Simulation summary

crystal  case  method  calculated density [g/cc]  ⟨d_NN⟩ [Å]  shortest bond length from Ge to its first coordination sphere [Å]  maximum first-shell Ge–neighbour separation r_max [Å]  out-of-plane strain normal to (001) [%]  observed
Ge (germanium)  (001) biaxial strain, ε = +1.5%  PBEsol  5.194  2.471  2.471  2.471  -1.157  unstrained Ge (diamond type, Fd-3m): density 5.35 g/cm³